crystal & functional & remark & bond dissociation energy D_0 [eV] \\
\hline
gas-phase SeBr$_2$ fragmenting into SeBr and atomic bromine & B2GP-PLYP-D3(BJ)//ωB97X-D3(BJ) & not checked against measurements & 1.95 \\
dissociation of gaseous As(NH$_2$) into As and NH$_2$ & ωB97M-V//ωB97X-D3(BJ) & not checked against measurements; a ground state's spin is unsure & 2.64 \\
gas-phase dissociation WO2Me2 → WO2Me + CH3 & CCSD(T)//ωB97X-D3(BJ) & not checked against measurements; some of this molecule's thresholds have a large triples correction & 3.51 \\
gas-phase TaF$_4$Cl fragmenting into TaF$_3$Cl and atomic fluorine & B2GP-PLYP-D3(BJ)//ωB97X-D3(BJ) & not checked against measurements & 5.92 \\
gas-phase dissociation AlMe2(tBu) → AlMe(tBu) + CH3 & PBE0-D3(BJ)//ωB97X-D3(BJ) & not checked against measurements & 3.36 \\
gas-phase dissociation P(vinyl)2 → P(vinyl) + C2H3 & r²SCAN-D4//ωB97X-D3(BJ) & not checked against measurements & 3.22 \\
gas-phase dissociation Ga(MeCp)Me2 → GaMe2 + MeCp & r²SCAN-D4//ωB97X-D3(BJ) & not checked against measurements & 2.75 \\
dissociation of gaseous Se(NH$_2$) into Se and NH$_2$ & PBE0-D3(BJ)//ωB97X-D3(BJ) & not checked against measurements & 2.80 \\
the gas-phase dissociation IrMeF → IrMe + F & r²SCAN-D4//ωB97X-D3(BJ) & not checked against measurements; a ground state's spin is unsure & 4.22 \\
loss of SiCl$_3$ from Co(SiCl$_3$)(CO)$_2$ to give Co(CO)$_2$ in the gas phase & ωB97M-V//ωB97X-D3(BJ) & not checked against measurements; the double hybrid and the other functionals disagree; a ground state's spin is unsure & 2.31 \\
gas-phase SbF$_3$ fragmenting into SbF$_2$ and atomic fluorine & B2GP-PLYP-D3(BJ)//ωB97X-D3(BJ) & not checked against measurements & 4.93 \\
unimolecular decomposition of Si$_2$Cl$_6$ to 2 SiCl$_3$ in the gas phase & CCSD(T)//ωB97X-D3(BJ) & not checked against measurements & 3.37 \\